According to r2SCAN+rVV10, the AlF₃(11−20)–TiAl(101) interface (remark: this method failed a lab check: a work of adhesion's change between two substrates) has a work of separation of 0.800 J/m^2, an effective work of adhesion min(W_sep, 2γ_metal) of 0.804 J/m^2 and an angle of contact of 127 °.
According to r2SCAN+rVV10, a film of MoN(10-10) (P6₃mc) on SiSe₂(110) (Ibam) (remark: this method failed a lab check: work of separation) has a work of separation of 0.637 J/m^2.
According to r2SCAN+rVV10, a film of Nb(100) (Im-3m) on LaTe(100) (Fm-3m) has a work of separation of 2.13 J/m^2, a minimum interfacial distance of 3.02 Å and a Φ(Nb) − Φ(LaTe) of 0.995 eV.
At the r2SCAN+rVV10 level, a film of LaAsTe(001) (Pnma) on WSe₂(0001) (P6₃/mmc) shows a work of separation of 0.397 J/m^2, a minimum interfacial distance of 3.34 Å and an interface dipole of 0.0192 eV.
At the r2SCAN+rVV10 level, a film of Sn(100) (I4₁/amd) on Co(111) (Fm-3m) shows a work of separation of 2.60 J/m^2, a minimum interfacial distance of 2.52 Å and a Φ(Sn) − Φ(Co) of -1.03 eV.
At the r2SCAN+rVV10 level, a film of VH₂(111) (Fm-3m) on Cu(100) (Fm-3m), lattice match 4 shows a work of separation of 2.54 J/m^2, a minimum interfacial distance of 1.68 Å and a Φ(VH₂) − Φ(Cu) of -0.0633 eV.
At the r2SCAN+rVV10 level, a film of CdP₂(100) (Pna2₁) on BaTiO₃(110) (P4mm) shows a work of separation of 0.854 J/m^2, a minimum interfacial distance of 2.21 Å and an interface dipole of 0.693 eV.
According to r2SCAN+rVV10, I4/mmm Ca4Bi2O(001) on P-6m2 InSe(0001) has a work of separation of 0.349 J/m^2, a minimum interfacial distance of 3.30 Å and an interface dipole of -0.511 eV.
According to r2SCAN+rVV10, a film of Bi₂Se₃O₁₀(110) (C2/c) on BiOF(001) (P4/nmm) has a work of separation of 0.380 J/m^2, a minimum interfacial distance of 2.23 Å and an interface dipole of 0.338 eV.
According to r2SCAN+rVV10, a film of NbSe₂(0001) (P6₃/mmc) on Cu₂SnS₃(010) (Cc) (remark: this method failed a lab check: work of separation) has a work of separation of 0.409 J/m^2.
According to r2SCAN+rVV10, P42/mnm IrO2(110) on Fm-3m CoSi2(110) has a work of separation of 3.10 J/m^2, a minimum interfacial distance of 1.77 Å and a Φ(IrO₂) − Φ(CoSi₂) of 0.999 eV.
At the r2SCAN+rVV10 level, a film of Rb₂O(111) (Fm-3m) on SnS₂(0001) (P-3m1) shows a work of separation of 0.523 J/m^2, a minimum interfacial distance of 3.27 Å and an interface dipole of -3.54 eV.
At the r2SCAN+rVV10 level, the Ti-terminated Ti₂AlC(0001)–Ca(001) interface shows a work of separation of 1.98 J/m^2, an effective work of adhesion min(W_sep, 2γ_metal) of 1.10 J/m^2, an angle of contact of 0 ° and a metal–substrate distance of 2.90 Å.
According to r2SCAN+rVV10, a film of TaGe₂(0001) (P6₂22) on Sb₂Te(0001) (P-3m1) has a work of separation of 0.942 J/m^2, a minimum interfacial distance of 2.73 Å and a Φ(TaGe₂) − Φ(Sb₂Te) of 0.108 eV.
At the r2SCAN+rVV10 level, a film of SmRh(110) (Pm-3m) on InAs(110) (F-43m) (remark: this method failed a lab check: work of separation) shows a work of separation of 2.03 J/m^2.
At the r2SCAN+rVV10 level, a film of BaMg₂P₂(0001) (P-3m1) on MgGeO₃(110) (C2/c) shows a work of separation of 0.820 J/m^2, a minimum interfacial distance of 1.97 Å and an interface dipole of -0.182 eV.
According to r2SCAN+rVV10, the baddeleyite-type HfO₂(111)–Cd(0001) interface (remark: this method failed a lab check: a work of adhesion's change between two substrates) has a work of separation of 0.510 J/m^2, an effective work of adhesion min(W_sep, 2γ_metal) of 0.510 J/m^2 and an angle of contact of 83.7 °.
According to r2SCAN+rVV10, a film of Pd₃Sn(111) (Pm-3m) on SrMg₂Bi₂(0001) (P-3m1) (remark: this method failed a lab check: work of separation) has a work of separation of 1.50 J/m^2.
At the r2SCAN+rVV10 level, Fm-3m Co2FeGa(111) on P63/mmc Zn(0001) shows a work of separation of 3.53 J/m^2, a minimum interfacial distance of 2.37 Å and a Φ(Co₂FeGa) − Φ(Zn) of -0.103 eV.
At the r2SCAN+rVV10 level, a film of Ta₂C(01-11) (P-3m1) on Al(100) (Fm-3m), lattice match 4 shows a work of separation of 3.08 J/m^2, a minimum interfacial distance of 2.07 Å and a Φ(Ta₂C) − Φ(Al) of 0.200 eV.
According to r2SCAN+rVV10, a film of Cu(110) (Fm-3m) on SrZn₂P₂(0001) (P-3m1) (remark: this method failed a lab check: work of separation) has a work of separation of 2.25 J/m^2.
At the r2SCAN+rVV10 level, a film of Sn(101) (I4₁/amd) on Sc₂C(0001) (P-3m1) shows a work of separation of 2.85 J/m^2, a minimum interfacial distance of 3.02 Å and a Φ(Sn) − Φ(Sc₂C) of 0.129 eV.
According to r2SCAN+rVV10, a film of CaTiO₃(100) (Pnma) on CuGaSe₂(110) (I-42d), lattice match 2 has a work of separation of 1.09 J/m^2 and a minimum interfacial distance of 1.90 Å.
At the r2SCAN+rVV10 level, a film of Na(100) (Im-3m) on PrMg(100) (Pm-3m), lattice match 2 shows a work of separation of 0.774 J/m^2, a minimum interfacial distance of 3.27 Å and a Φ(Na) − Φ(PrMg) of -0.838 eV.
According to r2SCAN+rVV10, a film of Ba₃MgNb₂O₉(10-12) (P-3m1) on KNbO₃(010) (Amm2), lattice match 2 has a work of separation of 1.32 J/m^2, a minimum interfacial distance of 2.09 Å and an interface dipole of -0.427 eV.
At the r2SCAN+rVV10 level, a film of CoGe(100) (C2/m) on CuAl(11-2) (C2/m) shows a work of separation of 3.04 J/m^2, a minimum interfacial distance of 2.34 Å and a Φ(CoGe) − Φ(CuAl) of 0.304 eV.
At the r2SCAN+rVV10 level, a film of Cs₂PtC₂(10-10) (P-3m1) on GaAs(110) (F-43m) shows a work of separation of 0.280 J/m^2, a minimum interfacial distance of 3.69 Å and an interface dipole of -2.02 eV.
At the r2SCAN+rVV10 level, a film of MoTe₂(0001) (P6₃/mmc) on V₂O₅(001) (P2₁/m) shows a work of separation of 0.347 J/m^2, a minimum interfacial distance of 3.20 Å and an interface dipole of -2.46 eV.
At the r2SCAN+rVV10 level, Ni(111) on LaAlO3(10−14) (rhombohedral perovskite structure) (remark: this method failed a lab check: a work of adhesion's change between two substrates) shows a work of separation of 1.51 J/m^2, an effective work of adhesion min(W_sep, 2γ_metal) of 1.51 J/m^2 and an angle of contact of 113 °.
According to r2SCAN+rVV10, a film of AuZn(111) (Pm-3m) on Sb₂Te₃(0001) (R-3m) (remark: this method failed a lab check: work of separation) has a work of separation of 0.860 J/m^2.
According to r2SCAN+rVV10, a film of Cu₂SnTe₃(010) (Imm2) on MgCu₂(110) (Fd-3m) has a work of separation of 1.58 J/m^2, a minimum interfacial distance of 2.39 Å and a Φ(Cu₂SnTe₃) − Φ(MgCu₂) of 0.290 eV.
At the r2SCAN+rVV10 level, Ag(001) on Al-ended Ti2AlC(0001) (211 MAX structure) shows a work of separation of 2.21 J/m^2, an effective work of adhesion min(W_sep, 2γ_metal) of 2.21 J/m^2, an angle of contact of 45.3 ° and a metal–substrate distance of 2.00 Å.